Simulation summary

According to DFT-r2SCAN, Ca_Zr in t-zirconium(IV) oxide has a calcium Bader net charge at a total defect charge of 0 of 1.59 e and a calcium Bader net charge at a total defect charge of -2 of 1.58 e.
At the DFT-PBEsol level, rutile TiO2 with 2 Al for Ti and 1 O vacancy in 16 formula units (lowest arrangement found, (101) film strained 50% of the way to the lattice of SnO2, space group P1, the ideal rutile cell's axes) (remark: the same calculation in r2SCAN+rVV10 missed its lab check; the rutile cell can't hold a distortion that may lower it; for one orientation of the dopants; the cell is polar, so this may be a frozen ferroelectric's response; r2SCAN+rVV10 missed a lab check of how strain shifts anatase's soft mode; undoped rutile TiO2 comes out much too soft) shows a soft phonon frequency for polarization along a of 77 1/cm, a soft phonon frequency for polarization along b of 77 1/cm, a c-axis soft-mode frequency of 86 1/cm, an a-axis soft-mode contribution normalized to the a-axis ionic dielectric constant of 0.29, a Δε_soft/ε_ion along b of 0.29 and a relative contribution of the soft mode to the lattice dielectric constant along c of 0.16.
According to a collision-limit estimate on CCSD(T)//PBE0-D3(BJ), the gas-phase reaction SeH(OEt) → SeH + OEt (remark: not checked against measurements) has an upper-limit estimate of log10(k∞ / s⁻¹) at T = 200 °C of -6.0, an upper-limit estimate of log10(k∞ / s⁻¹) at T = 300 °C of -1.8 and an upper-limit estimate of log10(k∞ / s⁻¹) at T = 400 °C of 1.1.
According to r²SCAN ΔSCF on r²SCAN+rVV10 geometries, an N atom (bonded to H and 2 C, and to Al of the surface) of intact adsorbed HNEt2 on bare, unpassivated (110) NiAl (adsorbate coverage of 1.08 per nm²) (remark: its lab check passed, but had no case like this) has a N 1s BE (vs. EF, one-point calibration to experiment) of 399.97 eV.